Simulation summary

MACE-MPA-0 (machine-learned potential) run on tetragonal BaCa₂Sn₃O₉ (space group P4/mmm) finished: ΔH_f = -2.26 eV per atom
PBE+U run on rhombohedral MgMnTi₂O₆ (space group R3) finished: ΔH_f = -3.17 eV per atom
rSCAN run on orthorhombic GeHfO₄ (space group Cmmm) finished: ΔH_f = -2.73 eV per atom
PBE+D3(BJ) run on monoclinic In₂GeSiO₇ (space group Cm) (remark: doubtful: it includes the strain energy of another functional's geometry) finished: ΔH_f = -1.89 eV per atom
PET-OMAD-S (machine-learned potential) run on monoclinic RbYAg₈ (space group C2/m) finished: ΔH_f = 0.07 eV per atom
PET-OMAD-S (machine-learned potential) run on orthorhombic AuIn₄ (space group Ccce) finished: ΔH_f = -0.12 eV per atom
DFT (PBEsol) run on trigonal Mo₂CuCo (space group P3m1) finished: ΔH_f = 0.30 eV per atom
rev-vdW-DF2 run on hexagonal LaZn₃Si₂ (space group P6/mmm), P63/mcm symmetry prior to optimization (remark: doubtful: it includes the strain energy of another functional's geometry) finished: ΔH_f = -0.18 eV per atom
PBE+D3(BJ) run on orthorhombic CuS (space group Pmmn) finished: ΔH_f = -0.01 eV per atom [expt.: CuS (hexagonal, P63/mmc): formation enthalpy = -53 kJ/mol]
rSCAN run on trigonal Zn₃SeTe₂ (space group P-3m1) (remark: doubtful: it includes the strain energy of another functional's geometry) finished: ΔH_f = -0.29 eV per atom
DFT (r2SCAN) run on orthorhombic Sc₂GaN₃ (space group Immm) (remark: doubtful: it includes the strain energy of another functional's geometry) finished: ΔH_f = -1.49 eV per atom
SevenNet-l3i5 (machine-learned potential) run on MgZn2O3 (space group Cc) finished: ΔH_f = -1.83 eV per atom
DFT (PBEsol) run on cubic K₂ZnZrSe₄ (space group F-43m) (remark: doubtful: it includes the strain energy of another functional's geometry) finished: ΔH_f = -0.77 eV per atom
DFT (PBE) run on Ca4Mn5Ge6 (space group Cmc21) finished: ΔH_f = -0.23 eV per atom
DFT (PBE) run on rhombohedral ScAl₃O₆ (space group R3) (remark: doubtful: it includes the strain energy of another functional's geometry) finished: ΔH_f = -2.99 eV per atom
DFT (PBE) run on chalcopyrite MgSnAs₂ finished: ΔH_f = -0.31 eV per atom
DFT (PBE) run on orthorhombic Sm₂NiB₂C₂ (space group Ibam) finished: ΔH_f = -0.30 eV per atom
PBE+rVV10L run on orthorhombic VFe (space group Cmmm) (remark: doubtful: it includes the strain energy of another functional's geometry) finished: ΔH_f = -0.12 eV per atom
PET-OMat-S+D3(BJ) (machine-learned potential) run on monoclinic ordered WSe₁.₅Te₀.₅ (space group P2₁/m) finished: ΔH_f = -0.42 eV per atom
PET-MAD-S 1.6 (machine-learned potential) run on rhombohedral Rb₄PtPdF₁₂ (space group R-3m) finished: ΔH_f = -2.39 eV per atom
DFT (PBE) run on hexagonal WN (space group P-6m2) finished: ΔH_f = -0.09 eV per atom [expt.: formation enthalpy = -24.5 kJ/mol, or -0.127 eV/atom (δ, WC-type, 298 K)]
DFT (LDA) run on monoclinic ordered In₀.₅GaAl₀.₅O₃ (space group Cm) (remark: doubtful: it includes the strain energy of another functional's geometry) finished: ΔH_f = -2.40 eV per atom
DFT (r2SCAN) run on cubic TiPtZn₂ (space group Fm-3m) finished: ΔH_f = -0.52 eV per atom
DFT (PBE) run on tetragonal Pb₂GaNbO₆ (space group P4/mmm) finished: ΔH_f = -1.85 eV per atom
DFT (LDA) run on IrCu (space group P-6m2) finished: ΔH_f = 0.15 eV per atom
DFT (r2SCAN) run on FeB-type TiSi (remark: doubtful: it includes the strain energy of another functional's geometry) finished: ΔH_f = -0.80 eV per atom [expt.: formation enthalpy = -39.2 kcal/mol (298 K)]
PET-OMat-S (machine-learned potential) run on monoclinic Cd₅HgS₆ (space group Cm) finished: ΔH_f = -0.56 eV per atom
SCAN run on L10 CoPt (space group P4/mmm) (remark: doubtful: it includes the strain energy of another functional's geometry) finished: ΔH_f = -0.25 eV per atom
DFT (LDA) run on hexagonal GaBNP (space group P-6m2) finished: ΔH_f = -0.17 eV per atom
DFT (PBEsol) run on Ga7AlP8 (space group P3m1) finished: ΔH_f = -0.42 eV per atom
DFT (r2SCAN) run on monoclinic Sr₂RuSnO₆ (space group C2/m) (remark: doubtful: it includes the strain energy of another functional's geometry) finished: ΔH_f = -2.25 eV per atom
DFT (PBEsol) run on tetragonal CaPbZr₂O₆ (space group P4/mmm) finished: ΔH_f = -2.86 eV per atom